First-principles data

| crystal | symmetry | case | theory | volume [Å³ per atom] |
|---|---|---|---|---|
| Cd3In3P3Se2S | Cm | at 1.5 GPa | DFT-r2SCAN | 26 |
| V₂MoAl | #71 | - | BEEF-vdW | 14 |